First-principles data

| formula | space group | system | functional | remark | result |
|---|---|---|---|---|---|
| beta-Si3N4 | P63/m | nitrogen monovacancy (V_N), 6h N site, charge +1 | GGA-PBEsol | its small supercell probably lowers the symmetry; a lower structure may have been missed; this charge state may not be the stable one | distance from the vacancy site to its 2 nearest Si neighbors 1.72 angstrom; separation between the vacant lattice site and its 3rd nearest silicon atom 1.83 angstrom |
| 4H-SiC | P63mc | carbon monovacancy (V_C), 4H polytype, quasi-cubic (k) C site, charge +2 | r²SCAN | a lower structure may have been missed; this charge state may not be the stable one | distance from the vacancy site to its 3 nearest Si neighbors 2.00 angstrom; distance from the vacancy site to the 4th closest Si atom 2.08 angstrom |
| diamond cubic Si | Fd-3m | silicon monovacancy (V_Si), charge +2 | GGA-PBEsol | from a small supercell, whose images affect the defect strongly; a lower structure may have been missed; this charge state may not be the stable one | distance from the vacancy site to its 4 nearest Si neighbors 2.39 angstrom |